* O-vacancy defect in an a-In-Hf-O film composition of In:Hf = 5:1 (atomic), 20 sampled electron trap sites, EF at the CBM: DFT (r2SCAN) (remark: a learned potential made the glass; not checked against measurements) fraction of sites with thermodynamically stable charge state +2 90 %, fraction of sites with thermodynamically stable charge state 0 10 %